Simulation summary

FeTi2O5 (space group Cmcm)
functional: r2SCAN+U with the gap of HSE06, with independent particles
k (film, λ = 365 nm): 0.13
refractive index n of the film at 365 nm: 2.52